DFT results

Compound, Symmetry, Case, Method, Remark, Result, experimental value
1T-SnSSe, -, "ultrathin sheet, 3 layers", HSE06@PBE, doubtful, CBM depth below vacuum 5.6 eV, -
NbIr3, Pm-3m, "Sb substituting for Ir, 1 in 24", DFT-HSE06, -, substitution energy 2.0 eV, -
GaSb (gallium antimonide), "R-3m, #166", "neutral missing Sb atom (VSb), 28-atom cell", r2SCAN+D3(BJ)-ATM, -, theoretical max. energy gap near EF 0.284 eV; theoretical E_LUMO − E_HOMO 0.000 eV, "undoped GaSb (zinc blende, F-43m): band gap = 0.73 eV (300 K, direct)"
RhTi5, "P4/mmm, #123", "Mn substituting for Ti (MnTi) (next to 1 Rh and 12 Ti), 1 in 20", DFT-PBEsol, -, substitution energy -0.5 eV, -
Zn4AgBa5, "P4/mmm, #123", -, HSEsol, -, theoretical electronic band gap 0.0 eV, -
Ca2Cu2PAs, P-6m2, -, BEEF-vdW, -, mean atomic volume 20 Å3/atom, -
ordered Mg0.5Hg0.5Se, "I-42d, #122", "(110) facet, 8.5 Å film", DFT-PBEsol, -, ionization potential 5.9 eV, -
In2Ga2S5Se, C2, "(100) surface, 18.6 Å film", DFT-PBEsol, "doubtful: the cells may differ in a second way, such as a distortion that only some of them made, so their differences needn't come from the stated change", ionization potential 6.1 eV, -
Zn2CuTi3, "P4/mmm, #123", -, DFT-HSE06, doubtful: it includes the strain energy of another functional's geometry, formation energy -0.1 eV/atom, -
GaInPSb, "Cm, #8", "Pb substituting for In (PbIn) (next to 1 P and 3 Sb), 1 in 9", r2SCAN+SOC, -, substitution energy 1.4 eV, -
ScTe (scandium monotelluride), "P63/mmc, #194", "Sn substituting for Sc (SnSc), 25% Sn", DFT-HSE06, -, average DOS within approximately ±0.4 eV of the Fermi level 0.472 states/eV per atom, -
Ti5Mn4Cu, P4/mmm, "(110) surface, 6.3 Å film", DFT-PBEsol, doubtful, mean NN distance 2.488 angstrom; distance between the top and bottom atomic planes of the slab 4.272 angstrom; minimum atomic pair distance r_min 2.395 angstrom, -